Computed values

gaseous NHF2, name: difluoroamine
functional: binary-encounter-Bethe (BEB) theory on Hartree-Fock orbitals with an ωB97M-V threshold
remark: not checked against measurements
rate coefficient for ionization by electron impact (Maxwell–Boltzmann distribution, k_BT_e = 2 eV): 1.8e-17 m³/s
rate coefficient for ionization by electron impact (Maxwell–Boltzmann distribution, k_BT_e = 3 eV): 2.1e-16 m³/s
rate coefficient for ionization by electron impact (Maxwell–Boltzmann distribution, k_BT_e = 5 eV): 2.1e-15 m³/s
rate coefficient for ionization by electron impact (Maxwell–Boltzmann distribution, k_BT_e = 10 eV): 1.6e-14 m³/s

the reaction AlH3(N(CH3)3)* → AlH2(N(CH3)3)* + H* on Al-terminated θ-CuAl2(001) precovered with 1.1 dmap per nm², 1.83 nm² cell, dmap: 1-dimethylamino-2-propoxide
functional: r²SCAN+rVV10//rev-vdW-DF2
remark: the same calculation in rev-vdW-DF2 missed its lab check on clean surfaces' barriers; the surface itself rearranges; the clean surface's cell may differ in width
transition-state destabilisation relative to the clean surface, both energies referenced to the gas (positive = less stable): 0.34 eV

Br⁻ formation from gaseous PtBr<sub>4</sub> by electron-induced ion-pair dissociation, leaving PtBr<sub>3</sub>⁺
functional: B2GP-PLYP-D3(BJ)//ωB97X-D3(BJ)
remark: not checked against measurements; a ground state's spin is unsure
minimum energy thermochemically required for the reaction at 0 K: 8.02 eV

amorphous InGaZnO<sub>4</sub> with a low mass density of 4.75 g cm⁻³, O atom (bonded to 1 In, 1 Ga and 1 Zn; 2.80 Å from the defect) at an O vacancy holding one H (charge -1; as H on metal; the missing O was bonded to 2 In and 1 Ga; nearest metals Ga at 1.9 Å, In at 2.0 Å, In at 3.1 Å, Zn at 3.1 Å and In at 3.8 Å)
functional: DFT (r2SCAN)
remark: such values missed their lab check; a learned potential made the glass; it may ionize in a larger cell; metals trap two of the electrons, and in HSE06 such forms are almost never as stable as charge +1
electric quadrupole coupling constant C_Q of the O-17 nucleus: 4.80 MHz
electric field gradient asymmetry parameter: 0.67

second transition state in the aqueous cleavage of the Si-C bond of Si(OH)F2-CH3 (a cluster model of a low-k organosilicate) by HF, 3 further explicit waters, etchant at 1 mol/L, associative path; at this point: Si-C breaks and 2 H transfers
functional: ωB97M-V/SMD//B3LYP-D4
Si–C(leaving group) Wiberg bond index: 0.44
central Si atomic charge (IAO): 1.98 e
IAO charge q(C) of the leaving atom: -0.88 e

isolated neutral W–W atom pair, lowest-energy electronic solution found, interaction potential in units of the bare nucleus–nucleus Coulomb energy
functional: scalar-relativistic r²SCAN
remark: not checked against measurements; lacks spin-orbit coupling, which matters here
V(r)/[Z₁Z₂e²/(4πε₀r)] at a separation of 1.8 Å: -3.82e-05
V(r)/[Z₁Z₂e²/(4πε₀r)] at a separation of 2 Å: -8.9e-05

gas-phase ion-pair formation e⁻ + ZnEt(NMe2) → ZnEt⁺ + NMe2⁻ + e⁻
functional: ωB97M-V//ωB97X-D3(BJ)
remark: not checked against measurements
minimum energy thermochemically required for the reaction at 0 K: 9.41 eV

TiAl<sub>3</sub> (titanium trialuminide) (#139), La in solid solution, rich limits from the elemental reference phases or the onset of spontaneous vacancy formation, neglecting secondary compound phases
functional: RPBE on r²SCAN geometries
remark: the same calculation in r2SCAN missed its lab check
Q (V_Al mechanism, equilibrium, Ti-rich, from the most stable site): 2.51 eV
activation energy for Al-vacancy-mediated diffusion at equilibrium under Al-rich conditions, referenced to the most stable site: 4.48 eV